crystal & space group & system & theory & remark & result \\
\hline
cubic InMnV6 & Pm-3 & - & DFT-r2SCAN & - & DOS within ~0.4 eV of E_F 0.941 states/eV per atom \\
alpha-tin & - & point defect Mo_Sn, 1/32 substitution & HSE12 & doubtful: the average over energy may be far from the value at the Fermi level itself, and can even change the other way & DOS within ~0.4 eV of E_F 0.049 states/eV per atom; spin polarisation of the electronic states near the Fermi level 59.38 % \\
D019 Ir3W & P6_3/mmc & point defect Cu_Ir, 1/18 substitution & r²SCAN+SOC & - & DOS within ~0.4 eV of E_F 0.556 states/eV per atom \\
tetragonal NbSr6O8 & I4/mmm & point defect S_O (6-fold site), 1/16 substitution & optPBE-vdW & - & DOS within ~0.4 eV of E_F 0.453 states/eV per atom \\
tetragonal AuPd2Mn & P4/mmm & point defect H_i^{×}, 32-atom simulation cell & r²SCAN+rVV10 & - & DOS within ~0.4 eV of E_F 0.346 states/eV per atom; spin polarisation of the electronic states near the Fermi level -0.33 %; cell spin magnetic moment 36.25 Bohr magnetons; largest single-site spin moment (m_max) 4.312 Bohr magnetons \\
tetragonal Ga2Au2Y & I4/mmm & - & WC & - & DOS within ~0.4 eV of E_F 0.458 states/eV per atom \\
tetragonal Ga5IrTi & P4/mmm & - & v2-sregTM & - & DOS within ~0.4 eV of E_F 0.449 states/eV per atom \\
tetragonal Ir3HfY2 & P4/mmm & - & HISS & - & DOS within ~0.4 eV of E_F 0.293 states/eV per atom \\
hexagonal CoTiSi & P-62m & - & optPBE-vdW & doubtful: the average over energy may be far from the value at the Fermi level itself, and can even change the other way & DOS within ~0.4 eV of E_F 0.721 states/eV per atom \\
trigonal TaHf2S4Se2 & P-3m1 & point defect Bi_S (site 2 of 2), 1/16 substitution & HSE06+D3(BJ) & - & DOS within ~0.4 eV of E_F 0.235 states/eV per atom \\
tetragonal Mo2TaTi & P4mm & point defect H_i^{×}, 32-atom simulation cell & DFT-PBEsol & - & DOS within ~0.4 eV of E_F 0.935 states/eV per atom \\
tetragonal In2AgMnSe4 & I-42m & point defect Va_In^{×}, 32-atom simulation cell & DFT-PBEsol & - & DOS within ~0.4 eV of E_F 0.185 states/eV per atom; spin polarisation of the electronic states near the Fermi level -50.44 %; cell spin magnetic moment 19.24 Bohr magnetons; largest single-site spin moment (m_max) 4.131 Bohr magnetons \\